compound & symmetry & system & theory & remark & result & expt. \\
\hline
ilmenite SnCdO$_3$ & R$\bar{3}$ & - & PBEsol+D3 & - & effective mass of electrons 0.15 m_e & - \\
Sn$_3$Si$_5$C$_4$Ge$_4$ & P3m1 & at 10 gigapascals & LDA & - & V/N 15.8 Å³/atom & - \\
ZrSnC2 & P-4m2 & - & WC & - & harmonic mean of the directional hole effective masses 0.552 m_e & - \\
ReSnS$_2$Se$_2$ & P3m1 & - & optB88-vdW & - & theoretical electronic band gap 0.00 eV & - \\
Ga$_4$As$_3$P & Cm & (001) plane strained biaxially by -3%, remaining dimensions unchanged & PBE+D3+SOC & - & effective mass of electrons 0.15 m_e & GaP0.25As0.75 (alloy, F-43m): electron mass = 0.15 m_e (5.7e+18 carriers per cm³, 300 K, n-type, reflectivity and Faraday rotation) \\
FeMn2Ni & P4/mmm & - & GGA-PBEsol & not the ground state; doubtful & electronic density of states near the Fermi level (within about 0.2 eV) 1.278 states/eV per atom; avg. Fermi velocity v$_F$ 2.219 10⁵ m/s; spin polarization P close to the Fermi level -7.80 %; largest local spin magnetic moment μ$_{spin}$ 1.788 μB & - \\
NiAl7 & I4/mmm & +3.6% biaxial strain in the (001) plane & r²SCAN & - & V/N 15.7 Å³/atom & - \\
MoReS2Te2 & P3m1 & +1.5% biaxial strain in the (0001) plane & LDA & - & electronic density of states near the Fermi level (within about 0.4 eV) 0.490 states/eV per atom & - \\